First-principles data

Crystal, Symmetry, System, Functional, Calculated energy gap [eV]
PtNi2Si4, R-3m, at 9 GPa, HSEsol, 0.0